First-principles data

[r2SCAN+rVV10] As dangling bond backed by one As atom, one Ga atom and one In atom near the Al2O3 interface with the As-terminated (001) face of In0.5Ga0.5As, 1.3 Å into the In0.5Ga0.5As from interface 1, the upper As-terminated (001) face of In0.5Ga0.5As against Al2O3, total charge 0, reaction: As-H + HF → As-F + H2 (remark: one path at one site in one model; an end point may not be fully relaxed; the path dips below its start; not checked against measurements): energy of the initial state relative to the neutral passivated site alone and HF in the gas = -0.28 eV
[r²SCAN] a C dangling bond (backed by three Si) near the interface of SiO2 on the polar faces of 4H-SiC, 0.8 Å into the 4H-SiC from interface 2, the C face, (000-1), of 4H-SiC against SiO2, total charge 0, reaction: C-H + HF → C-F + H2 (remark: one path at one site in one model; not checked against measurements): energy of the initial state relative to the neutral passivated site alone and HF in the gas = -0.24 eV, energy of the transition state relative to the neutral passivated site alone and HF in the gas = 5.00 eV, energy of the final state relative to the neutral passivated site alone and HF in the gas = 1.98 eV, reaction energy from separated reactants to separated products = 1.90 eV